DFT results

When the reaction O-H* + Hf(NMe2)4 → O-Hf(NMe2)3* + HNMe2 (first ligand exchange) on hydroxylated hexagonal La2O3(0001), with 10.0 OH per nm² (1.20 nm² cell) is calculated with HSE06-D3(BJ)//r²SCAN+rVV10 (remark: not checked against measurements), the E_ads before reaction (negative = bound) is -2.25 eV, the reaction energy after desorption of the gaseous product, relative to the separated reactants is -1.67 eV, the reaction energy for the lowest-energy site found, between separated reactants and separated products is -2.63 eV, the reaction energy from separated reactants to adsorbed products, before desorption is -2.26 eV and the energy cost of desorbing the gaseous product from the surface is 0.59 eV. When copper replacing gallium (Cu_Ga) in GaP (gallium monophosphide) (lowest-energy configuration for each charge state) is calculated with DFT-HSE06 (remark: not checked against measurements), the charge-state -2 relaxation volume, Fermi level pinned to the valence band edge is -4.6 Å^3, the relaxation volume at charge -2, Fermi level at the bottom of the conduction band is 1.8 Å^3, the dΔE_f/dε for (001) in-plane biaxial strain (positive in tension), q = -2, εF = 0 at the VBM is 29 meV/% and the dE_f/dε (uniaxial stress ∥ [110], tensile ε > 0, q = -2, EF = E_VBM) is 14 meV/%. When the gas-phase reaction BiMe2(nPr) → BiMe2 + nPr is calculated with PBE0-D3(BJ), the Bi-C bond length to the leaving ligand in the reactant is 2.260 Å, the total Wiberg-Mayer bond order to the dissociating ligand is 0.93, the relaxed stretching force constant of the bond being broken is 176 N/m, the atoms-in-molecules (AIM) charge on the leaving ligand in the reactant is -0.29 e and the non-ZPE-corrected dissociation energy to fragments in their unrelaxed geometries is 246 kJ mol⁻¹. We ran RPBE + transition-state theory with a kT/h prefactor on a regular B-N bond near the interface of h-BN on monolayer MoS2 (1.8 Å into the h-BN from interface 1, total charge 0, reaction: among the atoms of B-N + H2, a step that breaks H-H and forms B-H and N-H) (remark: one path at one site in one model; a more direct path may be much lower; an end point may not be fully relaxed; may include a change elsewhere in the stack; not checked against measurements) and found that its log10(kf/s⁻¹) with zero-point energy correction at 125 °C is -8.4, its log10(kf/s⁻¹) with zero-point energy correction at 400 °C is 0.5, its log10 of the backward rate constant in s⁻¹, including ZPE correction, at 125 °C is 8.0 and its log10 of the backward rate constant in s⁻¹, including ZPE correction, at 400 °C is 10.2. When tetragonal (P42/nmc) HfO2 with Ga on 12.5% of the cation sites and Ta on 12.5% of the cation sites (stress-free, one quasi-random Hf24Ga4Ta4O64 cell) is calculated with DFT (LDA) (remark: not checked against measurements; the tetragonal cell is distorted, and is tetragonal only on average; the cell is held, and may deform if free), the ε∞ (mean) is 5.21. We ran r²SCAN+rVV10 on a short-circuited ZrB2(0001)/ZrO2(001)/ZrB2(0001) capacitor with a polar Pca2_1 film and B-terminated electrodes (8 cation planes thick, AlB2-type ZrB2 strained to fit the film, abrupt single-domain model, polarization counted from cubic fluorite, at the interface that the polarization points toward) (remark: not checked against measurements; the film reconstructed here) and found that its number of contacts per unit area between film O and electrode B atoms is 6.3 per nm², its length of the shortest contact between oxygen in the film and boron in the electrode is 1.47 Å, its interatomic distance averaged over O(film)···B(electrode) contacts is 1.51 Å, its number of contacts per unit area between film Zr and electrode B atoms is 27.5 per nm², its length of the shortest contact between zirconium in the film and boron in the electrode is 2.45 Å and its interatomic distance averaged over Zr(film)···B(electrode) contacts is 2.68 Å. We ran RPBE-D3//r²SCAN+rVV10 on Si(nPr)Cl3 adsorbed on amorphous SiO2 with 4.1 Si-CH3 per nm² (molecular adsorption, coverage 0.69 nm⁻²) (remark: not checked against measurements; one small patch, and a learned potential made the glass) and found that its adsorption energy (negative if bound) is -0.58 eV. When the gas-phase dissociative electron attachment e⁻ + LaEtCl2 → LaCl2 + C2H5⁻ is calculated with ωB97M-V//ωB97X-D3(BJ) (remark: not checked against measurements), the thermochemical reaction threshold ΔE(0 K) is 3.05 eV. When [Co(C2H3N3)(H2O)5]³⁺ dissolved in water (octahedral, singlet, ligand bound by 1 ring N, protonated at ring N; ligand, in any protonation state: 1,2,4-triazole) is calculated with ωB97M-V/SMD//B3LYP-D4 with no outer waters, the intrinsic atomic orbital (IAO) charge of the Co atom is 1.49 e, the intrinsic atomic orbital charge on the 1,2,4-triazole ligand is 0.40 e, the average net charge per water ligand from IAO population analysis is 0.22 e and the most positive IAO partial charge among the hydrogen atoms is 0.458 e. When an isolated neutral Fe–Ni atom pair (lowest electronic state found, relative to the separated-atom limit) is calculated with scalar-relativistic CCSD(T) (remark: not checked against measurements; less sure, as one determinant describes the pair poorly), the potential energy of interaction with the atoms 0.5 Å apart is 1156.8 eV, the potential energy of interaction with the atoms 1.5 Å apart is 4.433 eV, the potential energy of interaction with the atoms 1.6 Å apart is 2.081 eV and the potential energy of interaction with the atoms 1.8 Å apart is 0.042 eV. We ran r²SCAN ΔSCF on r²SCAN+rVV10 geometries on a surface Ti atom (bonded to 5 N, and to N of the adsorbate; 0.1 Å below the adsorbate-free surface's top heavy atom; one of 2 alike) beside intact adsorbed SiMe2(NMe2)2 on bare, unpassivated (100) TiN (areal coverage of 0.86 per square nanometer) (remark: its lab check passed, but had no case like this; the hole is probably overscreened in this small cell) and found that its binding energy offset of the titanium 2p3/2 photoemission peak from the substrate's own peak is 0.15 eV and its final-state (screening) contribution to the Ti 2p3/2 binding energy shift from the substrate line is -0.11 eV. We ran DFT-PBEsol on a 6-atom W cluster on θ-TaN(0001) with a full layer of NH in the sites of the next N (remark: an idealized termination; the same calculation in r2SCAN+rVV10 missed its lab check; reactions weren't searched for, so a lower one may exist) and found that its energy difference E(surface bonds broken) − E(lowest intact form) is -3.11 eV.